Simulation summary

amorphous In-Ga-Zn oxide (In:Ga:Zn = 1:3:6), O atom (neighbours Zn at 1.88 Å (which has 4 O), Zn at 1.89 Å (4 O), Zn at 1.92 Å (3 O), Zn at 2.37 Å (4 O); 2.66 Å from the defect) at interstitial H (charge -1; as H on metal; nearest metals Zn at 1.7 Å, Zn at 1.7 Å, Zn at 3.1 Å, Zn at 3.1 Å and Zn at 3.3 Å)
functional: LAK on r2SCAN geometries
remark: such values missed their lab check; a learned potential made the glass; usually not the lowest form at this charge
¹⁷O quadrupolar coupling constant C_Q: 2.14 MHz
η_Q: 0.37